Computed values

[r2SCAN+rVV10] low-density amorphous SiO2, one Ar atom, at the transition state in the bottleneck of one simulation cell, within a ring of 8 Si and 8 O, centered 2.74 Å from the nearest atom of the unperturbed glass, shortest contact Ar···O 2.90 Å (remark: the glass is a bond-switching model): Bader charge of Ar = 0.00 e, largest displacement of an atom of the glass = 0.16 Å, strain energy of the glass = 0.05 eV